Simulation summary

K3Fe2Cl9 (C2)
functional: r2SCAN+U
calculated smallest valence-to-conduction band separation at the same k-point: 2.20 eV